Task: estimate the CHGNet 0.3.0 (machine-learned potential) result for H-phase Ti₂AlN (+1% biaxial strain in the (0001) plane).
Answer: energy relative to the unstrained cell 1.336 meV/atom and mean in-plane stress, positive in tension 1.505 GPa

Task: estimate the r²SCAN+D4 result for 2H-SiC (P63mc) (+1.6% biaxial strain in the (11-20) plane, other dimensions held).
Answer: energy relative to the unstrained cell 9.336 meV/atom and mean in-plane stress, positive in tension 9.193 GPa

Task: estimate the DFT-PBEsol result for HfZrCSi (No. 123).
Answer: lowest optical phonon at the zone centre (negative if imaginary) 69.31 cm⁻¹

Q: What does DFT-PBEsol give for cubic indium phosphide (No. 216) (+1.5% uniaxial strain along [001], other dimensions held)?
A: The mean distance to the nearest neighbour is 2.558 Å, the shortest distance from In to its first shell of neighbours is 2.558 Å and the longest distance from In to its first shell of neighbours is 2.558 Å.

Q: What does DFT-PBEsol give for LiBGeSe₄ (No. 82) (remark: without LO-TO splitting)?
A: The top optical phonon is 598 cm⁻¹.

Q: What does PBE+D3(BJ) give for BaClI (No. 129)?
A: The calculated band gap is 4.00 eV.

Q: What does SCC-DFTB (tight binding) give for carbon (C) (No. 227)?
A: The mean electron mass is 0.37 electron masses.
Measurements on it find an electron mass of 0.386 m_e (diamond, single crystal, conductivity, time-resolved cyclotron resonance).

Q: What does DFT-HSE06 give for zinc-blende CdSe (F-43m)?
A: The calculated smallest direct gap is 1.587 eV.
As measured, it has a band gap of 1.7 eV (sphalerite, 300 K, direct).